Calculated properties

an isolated pair of neutral Be and Au atoms, lowest electronic state found, relative to the separate atoms | scalar-relativistic Hartree-Fock (remark: not checked against measurements) | interaction energy at a separation of 1 Å: 42.00 eV | interaction energy at a separation of 1.1 Å: 26.15 eV | interaction energy at a separation of 1.2 Å: 16.28 eV | interaction energy at a separation of 1.3 Å: 9.992 eV | interaction energy at a separation of 1.4 Å: 5.899 eV | interaction energy at a separation of 1.5 Å: 3.204 eV
perovskite-structured BaSnO3, (001) film at +3% biaxial strain, space group Fmmm | r2SCAN+rVV10 (remark: not checked against measurements; its symmetry isn't settled) | average Ba bond length: 2.952 Å | smallest nearest-neighbor distance around Ba: 2.901 Å | ECN of Ba: 11.9 | Δr_max(Ba) from the ideal site: 0.00 Å | average Sn bond length: 2.085 Å | smallest nearest-neighbor distance around Sn: 2.027 Å
zinc(II) oxide [P6_3mc], (0001) lamella of four cubic-stacked layers, both interfaces combined | PBEsol on r2SCAN geometries (remark: not checked against measurements) | planar fault energy: 107 mJ/m²
bare Cu(111) surface, C atom (in C5H5Ru; bonded to H, 2 C and Ru; one of 5 alike) of the adsorbed product of the step RuCp2 → Ru(C5H5)* + C5H5*, adsorbed at an areal density of 1.14/nm² | RPBE ΔSCF on r2SCAN+rVV10 geometries (remark: its lab check passed, but had no case like this; the product may have lower forms) | C 1s XPS peak position on a Fermi-referenced binding-energy scale calibrated with one measured line: 284.55 eV
methylated amorphous SiO2 (a model of SiOCH), with 2.8 Si-CH3 and 1.4 OH per nm², reaction HexSH → C6H13S* + H* (by S-H scission, opening one of the surface's Si-O bonds; HexSH = hexanethiol), 1.45 nm² cell, gas at 10 Pa | transition-state theory on rev-vdW-DF2//r2SCAN+rVV10 (remark: this method missed its lab check on sticking probabilities; one patch of a glass that a learned potential made; the product can fall back, so it assumes a further step that takes 1 s; the slab may have a lower form; with estimated vibrations) | log10 of the net turnover frequency in s⁻¹ at 150 °C, neglecting competing reactions: -26.0 | log10 of the net turnover frequency in s⁻¹ at 250 °C, neglecting competing reactions: -23.9 | log10 of the net turnover frequency in s⁻¹ at 350 °C, neglecting competing reactions: -22.4 | log10 of the net turnover frequency in s⁻¹ at 450 °C, neglecting competing reactions: -21.3
the gas-phase reaction YMe3 → YMe2 + Me | ωB97M(2)//PBE0-D3(BJ) (remark: not checked against measurements) | bond dissociation enthalpy, ΔH_298: 268.6 kJ mol⁻¹
amorphous In-Ga-Zn oxide (In:Ga:Zn = 1:2:1), Zn atom (bonded to 5 O; 3.00 Å from the defect) at interstitial H (charge -1; as H on metal; nearest metals Zn at 1.7 Å, In at 2.0 Å, In at 2.6 Å, Zn at 3.0 Å and Ga at 3.1 Å) | r²SCAN (remark: not checked against measurements; a learned potential made the glass; usually not the lowest form at this charge; without the cell's charged background, about 0.2 eV higher per unit of positive charge; with the core hole its sign may differ) | Zn 1s binding energy shift in the initial-state approximation, relative to the Zn mean in the pristine film: -0.25 eV | initial-state Zn 1s core-level binding energy shift relative to the same atom in the defect-free structure: -0.03 eV
CH2NCCH(ads) on CoAl(110) with Al/Co termination | detailed balance with unit sticking on rev-vdW-DF2 (remark: this method missed its lab check on binding energies) | desorption rate constant at 200 °C, log10(k/s⁻¹): -16.8 | desorption rate constant at 300 °C, log10(k/s⁻¹): -10.6 | desorption rate constant at 400 °C, log10(k/s⁻¹): -6.2